Relaxed structures from a DFT study of B2H6 adsorbed on bare GaAs(110)

They can include metastable forms and reference structures, such as a clean host or a free molecule. Learned potentials proposed many of the starting structures, and made any amorphous part.

A slab (As30B2Ga30H6), relaxed in r2SCAN+rVV10 with the first 24 atoms held:
68
Lattice="11.9803 0 0 0 11.2952 0 0 0 29" pbc="T T F"
As 1.997 1.584 5
As 5.99 1.583 5.001
As 9.984 1.584 5
As 1.997 7.231 5
As 5.99 7.231 5
As 9.984 7.231 5
Ga 0 0.397 5.671
Ga 3.993 0.396 5.671
Ga 7.987 0.396 5.671
Ga 0 6.044 5.671
Ga 3.993 6.044 5.671
Ga 7.987 6.044 5.671
Ga 1.996 2.787 7.159
Ga 5.99 2.787 7.159
Ga 9.984 2.787 7.159
As 0 4.211 7.239
As 3.993 4.21 7.239
As 7.987 4.21 7.239
Ga 1.997 8.434 7.158
Ga 5.99 8.434 7.159
Ga 9.984 8.434 7.158
As 0 9.858 7.238
As 3.994 9.858 7.238
As 7.987 9.858 7.238
Ga 3.993 0.002 9.226
As 1.995 1.433 9.233
As 5.992 1.432 9.23
As 9.985 1.432 9.234
Ga 3.993 5.644 9.233
Ga 7.988 5.645 9.233
Ga 11.978 5.646 9.234
As 1.996 7.079 9.232
As 5.99 7.077 9.231
As 9.983 7.082 9.232
Ga 0.001 11.292 9.235
Ga 7.988 11.292 9.233
As 0.002 4.213 11.228
As 3.994 4.202 11.223
As 7.986 4.21 11.226
As 0.002 9.86 11.233
As 3.993 9.864 11.205
As 7.986 9.859 11.231
Ga 1.994 2.783 11.31
Ga 5.993 2.78 11.306
Ga 9.985 2.79 11.305
Ga 2.002 8.439 11.3
Ga 5.985 8.439 11.297
Ga 9.985 8.439 11.302
Ga 3.987 0.342 12.847
Ga 7.986 0.398 12.801
Ga 11.979 0.399 12.804
Ga 0 6.049 12.793
Ga 3.994 6.038 12.782
Ga 7.995 6.046 12.787
As 1.995 1.587 13.463
As 5.987 1.581 13.457
As 9.982 1.59 13.465
As 2.004 7.23 13.46
As 5.99 7.225 13.455
As 9.985 7.239 13.465
H 3.948 10.145 14.335
B 3.763 10.149 15.529
H 2.654 10.108 15.947
H 4.484 9.177 16.023
H 6.244 10.228 15.993
H 4.407 11.146 16.076
B 5.187 10.178 16.532
H 5.07 10.148 17.712

A slab (As30B2Ga30H6), relaxed in r2SCAN+rVV10 with the first 24 atoms held:
68
Lattice="11.9803 0 0 0 11.2952 0 0 0 29" pbc="T T F"
As 1.997 1.584 5
As 5.99 1.583 5.001
As 9.984 1.584 5
As 1.997 7.231 5
As 5.99 7.231 5
As 9.984 7.231 5
Ga 0 0.397 5.671
Ga 3.993 0.396 5.671
Ga 7.987 0.396 5.671
Ga 0 6.044 5.671
Ga 3.993 6.044 5.671
Ga 7.987 6.044 5.671
Ga 1.996 2.787 7.159
Ga 5.99 2.787 7.159
Ga 9.984 2.787 7.159
As 0 4.211 7.239
As 3.993 4.21 7.239
As 7.987 4.21 7.239
Ga 1.997 8.434 7.158
Ga 5.99 8.434 7.159
Ga 9.984 8.434 7.158
As 0 9.858 7.238
As 3.994 9.858 7.238
As 7.987 9.858 7.238
Ga 3.994 0.003 9.225
As 1.995 1.433 9.232
As 5.992 1.434 9.232
As 9.984 1.432 9.233
Ga 0 5.645 9.233
Ga 3.993 5.644 9.233
Ga 7.989 5.645 9.232
As 1.996 7.078 9.232
As 5.991 7.077 9.232
As 9.984 7.081 9.232
Ga 0 11.292 9.234
Ga 7.986 11.292 9.234
As 0.003 4.21 11.227
As 3.992 4.202 11.224
As 7.986 4.212 11.227
As 0.002 9.859 11.231
As 3.995 9.864 11.203
As 7.985 9.859 11.231
Ga 1.996 2.779 11.31
Ga 5.992 2.784 11.309
Ga 9.984 2.789 11.304
Ga 2.003 8.44 11.299
Ga 5.985 8.438 11.299
Ga 9.984 8.438 11.302
Ga 4 0.341 12.846
Ga 0.002 0.397 12.801
Ga 7.987 0.399 12.801
Ga 3.992 6.038 12.784
Ga 7.989 6.048 12.791
Ga 11.977 6.046 12.79
As 2.001 1.579 13.461
As 5.992 1.587 13.461
As 9.985 1.587 13.465
As 1.999 7.229 13.457
As 5.985 7.229 13.459
As 9.983 7.237 13.464
H 4.047 10.135 14.324
B 4.294 10.166 15.506
H 5.421 10.126 15.87
H 3.592 9.211 16.058
H 1.84 10.276 16.087
H 3.681 11.18 16.058
B 2.921 10.228 16.575
H 3.095 10.224 17.749

A slab (As30B2Ga30H6), relaxed in r2SCAN+rVV10 with the first 24 atoms held:
68
Lattice="11.9803 0 0 0 11.2952 0 0 0 29" pbc="T T F"
As 1.997 1.584 5
As 5.99 1.583 5.001
As 9.984 1.584 5
As 1.997 7.231 5
As 5.99 7.231 5
As 9.984 7.231 5
Ga 0 0.397 5.671
Ga 3.993 0.396 5.671
Ga 7.987 0.396 5.671
Ga 0 6.044 5.671
Ga 3.993 6.044 5.671
Ga 7.987 6.044 5.671
Ga 1.996 2.787 7.159
Ga 5.99 2.787 7.159
Ga 9.984 2.787 7.159
As 0 4.211 7.239
As 3.993 4.21 7.239
As 7.987 4.21 7.239
Ga 1.997 8.434 7.158
Ga 5.99 8.434 7.159
Ga 9.984 8.434 7.158
As 0 9.858 7.238
As 3.994 9.858 7.238
As 7.987 9.858 7.238
Ga 3.994 -0.001 9.23
As 1.997 1.433 9.232
As 5.99 1.433 9.232
As 9.984 1.431 9.231
Ga 0 5.646 9.232
Ga 3.993 5.641 9.236
Ga 7.987 5.646 9.232
As 1.998 7.078 9.23
As 5.989 7.077 9.231
As 9.984 7.08 9.231
Ga 0.001 11.293 9.232
Ga 7.986 11.293 9.232
As 0.002 4.209 11.224
As 3.994 4.205 11.232
As 7.985 4.209 11.224
As 0.002 9.859 11.228
As 3.994 9.865 11.216
As 7.985 9.859 11.228
Ga 1.995 2.78 11.31
Ga 5.992 2.78 11.31
Ga 9.984 2.79 11.3
Ga 2.002 8.438 11.297
Ga 5.985 8.438 11.297
Ga 9.984 8.438 11.3
Ga 0 0.401 12.792
Ga 7.987 0.401 12.792
Ga 3.994 6.045 12.794
Ga 7.991 6.045 12.785
Ga 11.977 6.045 12.785
Ga 3.994 0.345 12.863
As 1.993 1.585 13.465
As 5.995 1.585 13.465
As 9.984 1.588 13.459
As 1.993 7.232 13.457
As 5.995 7.231 13.457
As 9.984 7.235 13.46
H 3.995 10.07 14.404
B 3.995 10.315 15.587
H 3.995 0.135 15.99
H 3.011 9.636 16.11
H 4.98 9.638 16.11
H 3.997 7.854 16.248
B 3.997 8.958 16.681
H 3.997 9.194 17.845
